{"compound": "Mg_i in amorphous TiN", "system": "largest interstitial voids as initial sites, relaxed, arithmetic mean over sites", "method": "RPBE on r²SCAN geometries", "remark": "the same calculation in r2SCAN missed its lab check; a learned potential made the glass; single hops understate the barrier to diffusion", "barrier of the easiest single hop [eV]": 1.61, "solution energy at the easiest hop's saddle (against bulk Mg) [eV]": 1.87}
{"compound": "clean Ru(0001)", "system": "tris(dimethylamino)silane adsorbed on a full inhibitor layer of (dimethylamino)trimethylsilane (bound by SiMe3(NMe2) → SiC5H14N* + ½ H2; 1.9 per nm²), less one molecule per cell,, 1.57 nm² supercell", "method": "transition-state theory on r²SCAN+rVV10", "remark": "not checked against measurements; with estimated vibrations", "Arrhenius activation energy of molecular desorption (250 °C) [eV]": 1.57, "log10 of the prefactor of molecular desorption in s⁻¹ (250 °C)": 21.0, "log10 of the rate constant of molecular desorption in s⁻¹ (150 °C)": 2.3, "log10 of the rate constant of molecular desorption in s⁻¹ (250 °C)": 5.9, "log10 of the rate constant of molecular desorption in s⁻¹ (350 °C)": 8.3}
{"compound": "elemental silicon (Si)", "system": "H interstitial (Hᵢ), N↑ − N↓ equivalent to 1 μB at q = 0 and 0 μB at q = -1, higher-lying local minimum at q = 0", "method": "r2SCAN", "remark": "one charge is never the lowest (negative U); such barriers missed their lab check, and real ones can be far lower", "classical capture barrier from the configuration-coordinate curves (electron capture at charge 0) [eV]": 0.31, "Marcus capture barrier (electron capture at charge 0) [eV]": 0.25, "Marcus capture barrier (hole capture at charge -1) [eV]": 0.05}
{"compound": "gas-phase GaH₂(NiPr₂) fragmenting into GaH(NiPr₂) and atomic hydrogen", "method": "ωB97M-V//ωB97X-D3(BJ)", "remark": "not checked against measurements", "bond dissociation energy at 0 K [eV]": 3.47}
{"compound": "single In adatom on the Mo(110) surface", "method": "r²SCAN+rVV10", "remark": "this method missed its lab check on metal adatoms", "adsorption energy from the free atom (negative if bound) [eV]": -3.332}
{"compound": "BCl₃ on an otherwise clean Cu(111) surface", "system": "intact molecule, surface coverage 1.14 nm^-2", "method": "rev-vdW-DF2", "shortest bond from adsorbate Cl to surface Cu [Å]": 2.48}
{"compound": "decomposition of adsorbed CH₃C(C)(CH₃)NH₂ to adsorbed CH₃C(C)CH₃ and adsorbed NH₂ on the Rh(111) surface", "method": "harmonic transition-state theory on r²SCAN+rVV10//rev-vdW-DF2", "remark": "the same calculation in rev-vdW-DF2 missed its lab check on barriers; the slab's lower magnetic state isn't used", "log10 of the forward rate constant in s⁻¹ (200 °C)": 3.5, "log10 of the forward rate constant in s⁻¹ (300 °C)": 5.5, "log10 of the forward rate constant in s⁻¹ (400 °C)": 6.9, "log10 of the backward rate constant in s⁻¹ (300 °C, per site at unit coverages)": 1.3}
{"compound": "OH-terminated amorphous SiO₂ (4.1 OH nm⁻²)", "system": "reaction O-H* + MoO2Br2 → O-MoO2Br* + HBr at a full inhibitor layer of acetic acid (bound by AcOH + OH* → C2H3O2* + H2O; 3.4 per nm²), 1.45 nm² supercell", "method": "r²SCAN+rVV10", "remark": "one patch of a glass that a learned potential made; the slab has a lower form", "reacting H-Br distance at the transition state [Å]": 1.57, "reacting Mo-O distance at the transition state [Å]": 2.10, "reacting O-H distance at the transition state [Å]": 1.43, "reacting Mo-Br distance at the transition state [Å]": 2.96}
{"compound": "gas-phase protolysis Rh(MeCp)(chd) + HCl → Rh(chd)Cl + MeCpH", "system": "MeCpH: 1-methylcyclopentadiene, chd: 1,3-cyclohexadiene", "method": "PBE0-D3(BJ)//ωB97X-D3(BJ)", "remark": "the same calculation in ωB97M-V missed its lab check on activation energies; the saddle lies below the separated products", "activation enthalpy at 298 K (from separated reactants, singlet path) [kJ/mol]": 76.8}
{"compound": "aqueous-phase Sc–O bond scission by HF + H₃O⁺ in the Sc₂O₃ model cluster Sc(OH)F(H₂O)-OSc(OH)₂(H₂O)", "system": "3 additional explicit water molecules, 1 M preassociated etchant, incoming ligand binds to the metal first", "method": "ωB97M-V/SMD//B3LYP-D4", "remark": "this method missed its lab check; the metal has fewer neighbors than in many solids, so may react far more easily than its film; the metal may hold too few waters; ωB97M-V's barriers on metals are below measured ones; forms with a further bridge, which can be much lower, were left out", "Gibbs energy barrier at 25 °C (largest rise from the reactants or any minimum reached first) [kJ/mol]": 52.7, "log10 of the Eyring rate per bond in s⁻¹ (25 °C, 1 mol/L of preassociated etchant)": 3.6}
{"compound": "melt-quenched amorphous InGaZnO₄ (quench rate 270 K/ps)", "system": "In atom (bonded to 4 O; to 5 O without the defect; 2.70 Å from the defect) at an O vacancy holding one H (charge +1; as H on metal; the missing O was bonded to 1 In, 1 Ga and 2 Zn; nearest metals Ga at 1.9 Å, Zn at 2.4 Å, Zn at 2.5 Å, In at 2.8 Å and Ga at 3.3 Å)", "method": "r2SCAN", "remark": "such values missed their lab check, which had only other elements; a learned potential made the glass", "quadrupole coupling C_Q of ¹¹⁵In [MHz]": -474, "field-gradient asymmetry η": 0.86}
{"compound": "gaseous WO2", "system": "name: tungsten dioxide", "method": "B2GP-PLYP-D3(BJ)//ωB97X-D3(BJ)", "remark": "not checked against measurements; spin-contaminated", "adiabatic electron affinity [eV]": 1.96, "anion vertical detachment energy [eV]": 2.13}